uncovered (111) face of iridium, surface Ir atom (bonded to H and 9 Ir; level with the adsorbate-free surface's top heavy atom; one of 4 alike) beside reacted GeH4 (split into GeH (on Ir) and 3 × H (on Ir)), coverage 0.98 per nm² by r2SCAN on r2SCAN+rVV10 geometries (remark: other products may be lower) => Bader charge of Ir (ground state) -0.03 e, Bader charge of Ir (with the core hole, counting its charge) -0.18 e